We ran transition-state theory on HSE06-D3(BJ)//r2SCAN+rVV10 with a CCSD(T) cluster correction on the etch step (*O)2SiCl2 + HCl(g) → (*O)SiCl3 + *OH (HCl breaking the Si-O back bond; once the site has reacted with 1 HCl) on SiO2(101) (α-cristobalite, 4.9 Cl/nm²) (simulation box with 1.63 nm² in-plane area) (remark: r2SCAN+rVV10 missed its lab check on barriers) and found that its log₁₀[r(1 Torr, 25 °C)/s⁻¹] for reaction from the gas phase (r per free site) is -27.4, its log₁₀[r(1 Torr, 250 °C)/s⁻¹] for reaction from the gas phase (r per free site) is -14.9, its log₁₀[r(1 Torr, 600 °C)/s⁻¹] for reaction from the gas phase (r per free site) is -8.1 and its decadic logarithm of the barrier-crossing rate constant in s⁻¹ from the adsorbed state at 25 °C is -20.0.